First-principles data

NH2 adsorbed on Si(100)-(2×1) with one OH and one H per dimer, all OH on the same side of the row, coverage 0.85 × 10¹⁴ cm⁻², molecular state by r2SCAN+rVV10 (remark: a self-trapped state could be lower; the gap nearly closes, so it's sensitive to the cell and method; at best metastable, as a reacted form is lower in r2SCAN+rVV10; a bond of the surface opens) → vacuum-level change caused by the adsorbate -0.58 eV, absolute net spin population of the adsorbate from Hirshfeld analysis 0.01 Bohr magnetons
Si2H6 on α-quartz SiO2(0001) with 9.7 geminal silanols per nm², coverage 0.70 × 10¹⁴ cm⁻², molecular state by r2SCAN+rVV10 → vacuum-level change caused by the adsorbate -0.01 eV
C2H2 adsorbed on Si0.5Ge0.5(100)-(2×1), with one H on each dimer atom, coverage 0.82 per nm², intact by r2SCAN+rVV10 (remark: one random arrangement of the alloy; at best metastable, as a reacted form is lower in r2SCAN+rVV10) → vacuum-level change caused by the adsorbate -0.02 eV